DFT results

According to r2SCAN+rVV10, AuBi (P63/mmc) has a total DOS at the Fermi energy calculated with SOC of 0.40 per eV per atom. At the r2SCAN level, NbAuZn (P4/nmm) shows a total DOS at the Fermi energy calculated with SOC of 0.36 per eV per atom. At the r2SCAN level, Ti2Rh9Ir (P4/mmm) shows a total DOS at the Fermi energy calculated with SOC of 0.72 per eV per atom and an E_coh (SOC) of 5.70 eV per atom. At the r2SCAN level, BaPt2ZnGa (I-4m2) shows a total DOS at the Fermi energy calculated with SOC of 0.45 per eV per atom. According to r2SCAN, Sc6Ge2TeS3 (C2/m) has a total DOS at the Fermi energy calculated with SOC of 0.30 per eV per atom. According to r2SCAN, Mo4SnGeC2 (P-6m2) has a total DOS at the Fermi energy calculated with SOC of 0.56 per eV per atom. According to r2SCAN, Sc6GeTe5 (C2/m) has a total DOS at the Fermi energy calculated with SOC of 0.64 per eV per atom. At the r2SCAN level, AgAu4Al (Cmmm) shows a total DOS at the Fermi energy calculated with SOC of 0.30 per eV per atom. At the r2SCAN level, Pd8Cu3Au8 (P-1) shows a total DOS at the Fermi energy calculated with SOC of 0.37 per eV per atom. At the r2SCAN level, RhIr (P4/mmm) shows a total DOS at the Fermi energy calculated with SOC of 1.07 per eV per atom and an E_coh (SOC) of 5.85 eV per atom. According to r2SCAN+rVV10, CuScGeTe3 (Cmcm) has a total DOS at the Fermi energy calculated with SOC of 0.13 per eV per atom. According to r2SCAN, Y4TeSe2S (P2/m) has a total DOS at the Fermi energy calculated with SOC of 0.34 per eV per atom. At the r2SCAN level, TiTa4Nb (P-3m1) shows a total DOS at the Fermi energy calculated with SOC of 1.38 per eV per atom and an E_coh (SOC) of 6.81 eV per atom. At the r2SCAN+rVV10 level, Fr2ScTe3 (Cmcm) shows a total DOS at the Fermi energy calculated with SOC of 0.09 per eV per atom. At the r2SCAN level, Ir2Cu2Zn5 (P-1) shows a total DOS at the Fermi energy calculated with SOC of 0.29 per eV per atom and an E_coh (SOC) of 3.28 eV per atom. At the r2SCAN+rVV10 level, Pu3Br7Cl (P3m1) shows a total DOS at the Fermi energy calculated with SOC of 0.72 per eV per atom. According to r2SCAN, IrAl5 (I4/mcm) has a total DOS at the Fermi energy calculated with SOC of 0.26 per eV per atom and an E_coh (SOC) of 4.54 eV per atom. According to r2SCAN, Rb2PaW3O12 (R-3m) has a total DOS at the Fermi energy calculated with SOC of 0.34 per eV per atom. At the r2SCAN level, SrPt3Ge2 (P63/mmc) shows a total DOS at the Fermi energy calculated with SOC of 0.40 per eV per atom. At the r2SCAN+rVV10 level, KEuZnTe3 (Cmcm) shows a total DOS at the Fermi energy calculated with SOC of 0.60 per eV per atom. According to r2SCAN, Sc4Pd2Pt3 (C2/m) has a total DOS at the Fermi energy calculated with SOC of 0.51 per eV per atom. According to r2SCAN, Sr5In5Sn (P-6m2) has a total DOS at the Fermi energy calculated with SOC of 0.44 per eV per atom. According to r2SCAN, Mn2PdPt5 (Pbam) has a total DOS at the Fermi energy calculated with SOC of 0.78 per eV per atom. At the r2SCAN level, Nb2PdPt9 (P4/mmm) shows a total DOS at the Fermi energy calculated with SOC of 0.55 per eV per atom. At the r2SCAN level, Li2Sb (P-62c) shows a total DOS at the Fermi energy calculated with SOC of 0.19 per eV per atom. According to r2SCAN, Ba2Pt4GeAs3 (P-4m2) has a total DOS at the Fermi energy calculated with SOC of 0.52 per eV per atom. At the r2SCAN+rVV10 level, Ta2PtSe4S2 (C2/m) shows a total DOS at the Fermi energy calculated with SOC of 0.14 per eV per atom. According to r2SCAN, Ti3TaMo (C2/m) has a total DOS at the Fermi energy calculated with SOC of 1.16 per eV per atom. At the r2SCAN level, MnPt6Zn5 (Cmmm) shows a total DOS at the Fermi energy calculated with SOC of 0.24 per eV per atom and an E_coh (SOC) of 4.07 eV per atom. According to r2SCAN, Sr2Pt4Zn3Si (P-4m2) has a total DOS at the Fermi energy calculated with SOC of 0.44 per eV per atom. At the r2SCAN level, BaPtAl6 (P4/mmm) shows a total DOS at the Fermi energy calculated with SOC of 0.25 per eV per atom. At the r2SCAN level, Hf2NiGe2 (C2/m) shows a total DOS at the Fermi energy calculated with SOC of 0.52 per eV per atom.